We ran PBE0-D4//rev-vdW-DF2 on the sublimation Ag4(C10H17N2)4(s) → Ag4(C10H17N2)4(g) (C10H17N2 has SMILES CC1(C)CC2CC(C)(C)[N-]C2=N1) (molecular crystal, space group Fddd, 2 formula units per primitive cell, an ordered model of a disordered crystal) (remark: the same calculation in rev-vdW-DF2 missed its lab check on differences between like compounds) and found that its static sublimation energy without vibrational contributions is 191.1 kJ/mol, its enthalpy of sublimation at 298 K is 186.8 kJ/mol and its ΔE_disp (D4 part of the static sublimation energy) is 251.2 kJ/mol.
When solid C12H24B3N3 (SMILES C1CCN2B(C1)N1CCCCB1N1CCCCB21) (molecular crystal in C2/c with Z = 4 in the primitive cell, ordered approximant of a disordered structure) is calculated with r²SCAN+rVV10//rev-vdW-DF2 (remark: the same calculation in rev-vdW-DF2 missed its lab check on differences between like compounds), the static sublimation energy without vibrational contributions is 124.4 kJ/mol and the heat of sublimation at 298 K (approximated as static energy − 2RT) is 119.5 kJ/mol.
We ran rev-vdW-DF2 on solid Cr(C9H14Si)2 (C9H14Si has SMILES C[Si](C)(C)c1ccccc1) (crystal of discrete molecules, P212121, 4 f.u. per primitive cell) (remark: this method missed its lab check on differences between like compounds; this functional's sublimation energies depend on the pseudopotentials) and found that its static sublimation energy without vibrational contributions is 122.1 kJ/mol, its heat of sublimation at 298 K (approximated as static energy − 2RT) is 117.2 kJ/mol, its crystal dissociation energy into unrelaxed monomers is 127.2 kJ/mol and its negative of the monomer deformation energy in the crystal (−E_def) is -5.1 kJ/mol.
When solid Co(C8H15N2O)2 (C8H15N2O has SMILES CC([O-])=C(C)N=NC(C)(C)C) (molecular crystal, space group P21212, 6 formula units per primitive cell) is calculated with r²SCAN+rVV10//rev-vdW-DF2 (remark: the same calculation in rev-vdW-DF2 missed its lab check on differences between like compounds), the static sublimation energy without vibrational contributions is 136.3 kJ/mol and the heat of sublimation at 298 K (approximated as static energy − 2RT) is 131.4 kJ/mol.
When the sublimation 1/2 Hf2(acac)2(OiPr)6(s) → HfC14H28O5(g) (molecular lattice, sp. gr. P-1, primitive-cell Z = 1, hypothetical packing borrowed from the Zr congener) is calculated with r²SCAN-D4//rev-vdW-DF2 (remark: the same calculation in rev-vdW-DF2 missed its lab check on differences between like compounds), the static sublimation energy without vibrational contributions is 169.8 kJ/mol and the enthalpy of sublimation at 298 K is 165.9 kJ/mol.
We ran r²SCAN+rVV10//rev-vdW-DF2 on solid Sn(C5H8NS2)(tBu)2Cl (C5H8NS2 has SMILES S=C([S-])N1CCCC1) (molecular crystal in P21/c with Z = 8 in the primitive cell, ordered approximant of a disordered structure) (remark: the same calculation in rev-vdW-DF2 missed its lab check on differences between like compounds) and found that its static sublimation energy without vibrational contributions is 137.8 kJ/mol and its heat of sublimation at 298 K (approximated as static energy − 2RT) is 132.8 kJ/mol.
We ran r²SCAN+rVV10//rev-vdW-DF2 on solid La(C9H15O2)3(phen) (C9H15O2 has SMILES CC(C)C(=O)C=C([O-])C(C)C) (molecular crystal, space group P21/c, Z = 4 in the primitive cell, hypothetical structure based on the Dy analogue) (remark: the same calculation in rev-vdW-DF2 missed its lab check on differences between like compounds) and found that its static sublimation energy without vibrational contributions is 206.1 kJ/mol and its heat of sublimation at 298 K (approximated as static energy − 2RT) is 201.1 kJ/mol.
When solid C3H6NSb (SMILES [CH3][Sb]([CH3])[C]#N) (molecular crystal, space group C2/c, 4 formula units per primitive cell) is calculated with r²SCAN+rVV10//rev-vdW-DF2 (remark: the same calculation in rev-vdW-DF2 missed its lab check on differences between like compounds), the static sublimation energy without vibrational contributions is 89.8 kJ/mol and the enthalpy of sublimation at 298 K is 85.3 kJ/mol.
We ran PBE0-D4//rev-vdW-DF2 on solid La(C5HMe4)3 (C5HMe4 has SMILES Cc1c(C)c(C)[cH-]c1C) (molecular crystal, space group R-3, 2 formula units per primitive cell, hypothetical packing copied from the Ce analogue) (remark: the same calculation in rev-vdW-DF2 missed its lab check on differences between like compounds) and found that its static sublimation energy without vibrational contributions is 126.2 kJ/mol, its enthalpy of sublimation at 298 K is 122.3 kJ/mol and its ΔE_disp (D4 part of the static sublimation energy) is 145.1 kJ/mol.
When solid Ga2(C8H5F3NO)2(OtBu)4 (C8H5F3NO has SMILES [O-]C(=Cc1ccccn1)C(F)(F)F) (molecular crystal, space group P21/c, Z = 4 in the primitive cell, hypothetical structure based on the Al analogue) is calculated with PBE0-D4//rev-vdW-DF2 (remark: the same calculation in rev-vdW-DF2 missed its lab check on differences between like compounds), the static sublimation energy without vibrational contributions is 142.4 kJ/mol, the heat of sublimation at 298 K (approximated as static energy − 2RT) is 137.4 kJ/mol and the ΔE_disp (D4 part of the static sublimation energy) is 157.8 kJ/mol.
When the sublimation 1/2 Mg2(hmds)2(C4H9)2(s) → MgC10H27NSi2(g) (C4H9 has SMILES [CH2-]CCC) (molecular crystal, space group C2/c, 2 formula units per primitive cell) is calculated with r²SCAN-D4//rev-vdW-DF2 (remark: the same calculation in rev-vdW-DF2 missed its lab check on differences between like compounds), the static sublimation energy without vibrational contributions is 170.2 kJ/mol and the heat of sublimation at 298 K (approximated as static energy − 2RT) is 165.2 kJ/mol.
When solid Sc(C12H24N3)3 (C12H24N3 has SMILES CC(C)N=C([N-]C(C)C)N1CCCCC1) (molecular crystal, space group P-1, 2 formula units per primitive cell, hypothetical packing copied from the Ce analogue) is calculated with r²SCAN-D4//rev-vdW-DF2 (remark: the same calculation in rev-vdW-DF2 missed its lab check on differences between like compounds), the static sublimation energy without vibrational contributions is 151.7 kJ/mol, the heat of sublimation at 298 K (approximated as static energy − 2RT) is 146.7 kJ/mol and the ΔE_disp (D4 part of the static sublimation energy) is 119.6 kJ/mol.